formula	space group	theory	result
Tl2Ni3Se4	Fmmm	DFT-HSE06	computed smallest direct gap 1.068 eV
Li8SnGeO8	Amm2	evGW@r²SCAN	computed smallest direct gap 6.798 eV; median energy of the optical transitions 13.61 eV